First-principles data

| compound | theory | remark | surface reaction energy ΔE, each adsorbate in its own cell [eV] |
|---|---|---|---|
| Al(CH3)Cl(ads) → Al(CH3)(ads) + Cl(ads) on Al-terminated NiAl(100) | optB88-vdW//rev-vdW-DF2 | this method puts whole depositions too far uphill | -0.54 |